C_O + H near the interface of amorphous HfO2 on amorphous In3GaZn2O8, z = 0.5 Å into amorphous In3GaZn2O8, with z = 0 at interface 1
functional: hybrid DFT (HSE06)
remark: one site in one model; the defect moves or rebonds away from this site; the passivant doesn't stay bonded at the defect; not checked against measurements
hydrogen binding energy with respect to interstitial H 6.3 Å into amorphous In3GaZn2O8 (positive = bound), Fermi level at the valence-band maximum of amorphous In3GaZn2O8: -0.56 eV
binding energy (positive if bound) relative to interstitial H 6.3 Å into the amorphous In3GaZn2O8, Fermi level at mid-gap of amorphous In3GaZn2O8: -0.56 eV
Eb (positive if bound) vs. interstitial H 6.3 Å into amorphous In3GaZn2O8, EF at the conduction band minimum of amorphous In3GaZn2O8: -0.56 eV